Computed values

Cu₄FeSc₅ in P4/mmm, #123 | r2SCAN meta-GGA | D(E_F) 0.82 per eV per atom
Co₆Hf₂Ta₅ in R3̄m, #166 | r2SCAN meta-GGA | average volume per atom 15 Å³ per atom
Ca3Pt4Al7 in C2/m | r2SCAN meta-GGA | absorptive part of the interband relative permittivity at 0.5 eV 84 | absorptive part of the interband relative permittivity at 0.75 eV 58 | absorptive part of the interband relative permittivity at 1 eV 45 | absorptive part of the interband relative permittivity at 1.25 eV 36 | absorptive part of the interband relative permittivity at 1.5 eV 29 | absorptive part of the interband relative permittivity at 2 eV 17
KAgHg2Cl6 in C2/c | r2SCAN+rVV10 | avg. Bader vol. (K) 20.6 Å^3 | avg. Bader vol. (Ag) 19.4 Å^3 | avg. Bader vol. (Hg) 22.8 Å^3 | avg. Bader vol. (Cl) 29.7 Å^3
Co₅Sc in F4̄3m, #216 | r2SCAN meta-GGA | mean Bader charge on scandium atoms 1.55 e | mean Bader charge on cobalt atoms -0.31 e
CeNpOP in Cmc2₁, #36 | r2SCAN+rVV10 | DOS at E_F with SOC 0.90 per eV per atom
HfMnTi in Imma, #74 | r2SCAN meta-GGA | absorptive part of the interband relative permittivity at 0.5 eV 83 | absorptive part of the interband relative permittivity at 0.75 eV 59 | absorptive part of the interband relative permittivity at 1 eV 39 | absorptive part of the interband relative permittivity at 1.25 eV 26 | absorptive part of the interband relative permittivity at 1.5 eV 23 | absorptive part of the interband relative permittivity at 2 eV 26
Rh₂ScTi in P4/mmm, #123 | r2SCAN meta-GGA | unscreened free-carrier plasma energy ħω_p 4.71 eV | minimum unscreened plasma energy over polarizations 3.95 eV | lowest plasmon excitation energy 11.41 eV | negative of the ratio of the real to the imaginary part of the permittivity at 633 nm 0.00 | solar energy absorption of an opaque layer 44 % | visible light transmittance of a 10 nm film 33 %
HgPSbSn₃ in P2₁/m, #11 | HSE06 hybrid DFT | calculated band gap including spin-orbit coupling 0.00 eV
Ba₂F₇Mo in P1, #1 | r2SCAN+U | avg. Bader vol. (Ba) 23.6 Å^3 | avg. Bader vol. (Mo) 12.6 Å^3 | avg. Bader vol. (F) 14.6 Å^3
Ir₂NbTi₃ in Cmmm, #65 | r2SCAN meta-GGA | Drude plasma frequency 4.27 eV | rms band velocity at the Fermi level 4.87 ×10⁵ m/s | ρ_0 × λ 14.0 ×10⁻¹⁶ Ω m² | smallest principal plasma frequency 3.38 eV | maximum Drude plasma frequency 4.94 eV | product of bulk resistivity and mean free path (ρ_0λ) along the optimal axis 9.88 ×10⁻¹⁶ Ω m²
Ruddlesden-Popper O₄Sr₂Ti | r2SCAN meta-GGA | band-gap shift per unit pressure 13.6 meV/GPa | calculated derivative of the band gap with respect to ln V -1.89 eV | calculated volume deformation potential of the minimum direct band gap -0.90 eV | incompressibility K 139 GPa
Ge₂K₃O₈Pa in P3̄m1, #164 | r2SCAN meta-GGA | main component V_zz of the EFG tensor at Pa 4.56 ×10²¹ V/m² | η_Q(Pa) 0.00 | main component V_zz of the EFG tensor at Ge -13.5 ×10²¹ V/m² | η_Q(Ge) 0.00 | absolute value of the nuclear quadrupole coupling constant of germanium 63.8 MHz | frequency of the uppermost Ge NQR line 10.6 MHz
Cu₂S₄Ta in P4̄2m, #111 | r2SCAN+rVV10 | average volume per atom 21 Å³ per atom
Ca₂Ni₇P₃Sc in I4̄m2, #119 | r2SCAN meta-GGA | Ca-3d N(E_F) per eV per Ca atom 0.20 | Sc-3d N(E_F) per eV per Sc atom 0.17 | Ni-3d N(E_F) per eV per Ni atom 0.58 | P-3p N(E_F) per eV per P atom 0.38
CuInMg₂S₄ in I4̄2m, #121 | r2SCAN meta-GGA | mean Bader charge on copper atoms 0.53 e | mean Bader charge on magnesium atoms 1.67 e | mean Bader charge on indium atoms 1.33 e | mean Bader charge on sulfur atoms -1.30 e
K2TbDyTe4 in P2/m | r2SCAN+rVV10 | E_f -1.7 eV/atom
Ba₂CaLa in P4mm, #99 | r2SCAN meta-GGA | stiffness matrix element C11 21.8 GPa | stiffness matrix element C12 4.5 GPa | stiffness matrix element C13 8.6 GPa | stiffness matrix element C33 16.9 GPa | stiffness matrix element C44 9.7 GPa | stiffness matrix element C66 12.1 GPa
Tb2Co2I in P63/mmc | r2SCAN meta-GGA | ratio of absorption cross-section to particle volume for a small sphere suspended in water at wavelengths of 400 to 700 nm 17 μm²/μm³ | ratio of absorption cross-section to particle volume for a small sphere suspended in water at wavelengths of 700 to 1350 nm 6.7 μm²/μm³
O₃SZn₄ in I4̄2m, #121 | HSE06 hybrid DFT | calculated band gap 2.4 eV
CrMg₂O₁₁V₃ in P1̄, #2 | r2SCAN+U | electron density-of-states effective mass 6.5 m0 | N_C (300 K) 4.2e+20 per cm³ | energy offset of the next same-spin conduction band 0.01 eV | density of states effective mass of holes 20 m0 | hole effective density of states (Nv) at 300 K 2.2e+21 per cm³ | energy offset ΔE to the next same-spin valence band 0.00 eV
IrRh₉V₂ in P4/mmm, #123 | r2SCAN meta-GGA | D(E_F) 0.97 per eV per atom
C₈H₈O₆Zn in C2/c, #15 | r2SCAN+rVV10 | electron effective mass along [010] 2.1 m0 | electron effective mass m_e* along the a direction 5.4 m0
IrZn₄ in Im3̄m, #229 | r2SCAN meta-GGA | absorptive part of the interband relative permittivity at 3 eV 12 | absorptive part of the interband relative permittivity at 5 eV 8.2
Bi₄Cs₆O₉ in P1̄, #2 | r2SCAN meta-GGA | electron density-of-states effective mass 3.6 m0 | N_C (300 K) 1.7e+20 per cm³ | energy distance from the lowest conduction band to the next 0.48 eV | hole effective mass m_p* 24 m0 | density of states effective mass of holes 9.3 m0 | hole effective density of states (Nv) at 300 K 7.1e+20 per cm³
AlAu₆Ba₂Bi in R3̄m, #166 | r2SCAN meta-GGA | unscreened free-carrier plasma energy ħω_p 3.20 eV | minimum unscreened plasma energy over polarizations 2.99 eV | lowest plasmon excitation energy 9.49 eV | negative of the ratio of the real to the imaginary part of the permittivity at 633 nm 0.25 | solar energy absorption of an opaque layer 40 % | visible light transmittance of a 10 nm film 27 %
Mg₃Ti₂Zr₂ in Cmmm, #65 | r2SCAN meta-GGA | E_f 0.1 eV/atom
GaSc₈Te₃ in Pm, #6 | r2SCAN meta-GGA | E_f -0.8 eV/atom
Au₄Ba₂BiGa₃ in P4̄m2, #115 | r2SCAN meta-GGA | ratio of absorption cross-section to particle volume for a small sphere suspended in water at wavelengths of 400 to 700 nm 21 μm²/μm³ | ratio of absorption cross-section to particle volume for a small sphere suspended in water at wavelengths of 700 to 1350 nm 5.3 μm²/μm³
LaNOSr in R3m, #160 | r2SCAN meta-GGA | m_h* (ab plane) 2.8 m0 | m_h* (∥ c) 5.6 m0
Cu₂Te₂Tl in I4/mmm, #139 | r2SCAN meta-GGA | real part of the dielectric constant at a wavelength of 633 nm 11 | ε″(633 nm) 2.4
MgMnSn₄ in I4/mcm, #140 | r2SCAN meta-GGA | largest on-site spin moment (sphere-integrated) 3.63 μB